Computed values

[r²SCAN] tetragonal Nb₂Si₂W (P4/mbm), (100) surface, t_film = 9.8 Å: electronic DOS in a window of about ±0.2 eV centered on the Fermi energy = 0.502 states/eV per atom
[GGA-PBEsol] monoclinic ClK₂N₂ (C2/m), (010) surface, t_film = 6.3 Å: electronic DOS in a window of about ±0.2 eV centered on the Fermi energy = 0.482 states/eV per atom